Computed values

1. Mn2Ni9In (space group P4/mmm): r²SCAN net spin moment 1.00 μB per atom
2. monoclinic AuSc$_{5}$ (space group No. 12): r²SCAN net spin moment 0.30 μB per atom
3. triclinic GeIr$_{2}$Ni$_{6}$ (space group No. 2): r²SCAN net spin moment 0.40 μB per atom
4. monoclinic CrCuFrTe$_{3}$ (space group No. 11): r2SCAN+rVV10 net spin moment 0.44 μB per atom
5. monoclinic EuI$_{4}$Sn (space group No. 12): r2SCAN+rVV10 net spin moment 1.17 μB per atom
6. orthorhombic Ag$_{2}$Eu$_{3}$In$_{9}$ (space group No. 71): r²SCAN net spin moment 0.00 μB per atom
7. cubic CaGa$_{4}$Mn$_{3}$O$_{12}$ (space group No. 204): r2SCAN+U net spin moment 0.55 μB per atom
8. Cs3FeSe3 (space group Cmce): r2SCAN+rVV10 net spin moment 0.00 μB per atom